Simulation summary

monoclinic HfO<sub>2</sub>(001) after amination to coverages of 3.8 nm⁻² bridging NH<sub>2</sub> and 3.8 nm⁻² bridging OH, MoF6 adsorbed, at a gas pressure of 10 Pa, in a 1.06 nm² simulation cell | transition-state theory on HSE06-D3(BJ)//r2SCAN+rVV10 (remark: not checked against measurements; includes a surface proton's move; the slab has a lower form) | log10 of the equilibrium fractional coverage of the molecular (non-dissociated) precursor state at 250 °C, ignoring its reactions: -1.8